[DFT-r2SCAN] karrooite (MgTi₂O₅), indium on the magnesium site (In_Mg), 1 out of 6: total magnetization of the cell = 1 Bohr magnetons, max. atomic spin moment m_s = 0.077 Bohr magnetons
[DFT-PBEsol] CaLa₂ZrO₆ (space group P2₁/c, monoclinic), fluorine on the oxygen site (F_O) (site 3 of 3), 1 out of 24: total magnetization of the cell = 1 Bohr magnetons, max. atomic spin moment m_s = 0.215 Bohr magnetons